DFT results

Sn3ZrS8, free-standing 2D crystal | PBEsol | ionization energy: 6.57 eV
scheelite-type ReAgO4 | PBEsol | effective mass of electrons: 0.93 m0
Sn2LaNaO6 (#121), ε_biax = -2% in the (110) plane | PBEsol | average in-plane normal stress (+ tensile, − compressive): -6.657 GPa
PbSiO3 (#221), ε_biax = +1.6% in the (111) plane | PBE | orientationally averaged electronic relative permittivity ε_r,∞: 6.005 | orientationally averaged refractive index in the long-wavelength limit: 2.450 | linear birefringence (e-ray index minus o-ray index): 0.002 | lowest optical-branch frequency at the BZ center (negative for an imaginary mode): -53.99 cm⁻¹; vs measured: unstrained PbSiO3 (alamosite, P2/c): size of the birefringence 0.021 (single crystal, at 589 nm); unstrained PbSiO3 (monoclinic): refractive index 1.961 (at 589 nm, single value)